First-principles data

formula	symmetry	system	method	result
KScTl2I6	R3	Cl_{I} defect (site 1 of 2), on 1 of 18 sublattice sites	r²SCAN	ΔE_sub -0.99 eV
eta-Ti4Cu2O	-	-	r²SCAN	D(E) averaged from about 0.4 eV below to about 0.4 eV above EF 0.625 states/eV per atom; spin polarisation in the vicinity of the Fermi level -21.10 %; highest spin magnetic moment among all atomic sites 0.419 μB
Cs2BaCd2Te4(010) slab	C2/m	t_film = 4.7 Å	r²SCAN	E_vac − E_CBM 2.02 eV
CoCu2Al2	I4mm	(110) surface, 4.2 Å film	GGA-PBEsol	E_vac − EF 4.69 eV
IrO2	P42/mnm	Pt substituting for Ir, 1 in 8	r²SCAN	ΔE_sub 1.13 eV
CuBiSF2(110) slab	Cmcm	t_film = 14.7 Å	HSE	avg. NN distance rNN 2.214 angstrom; extent of the slab's atomic coordinates along the surface normal 13.85 angstrom; minimum distance between any two atoms 2.162 angstrom
Y3O	P6_322	C_{i}^{0} defect, 24-atom supercell	r²SCAN	D(E) averaged from about 0.4 eV below to about 0.4 eV above EF 1.016 states/eV per atom
Hf2AlN MAX phase	P63/mmc	-	PET-OMat-S (machine-learned potential)	incompressibility 151 GPa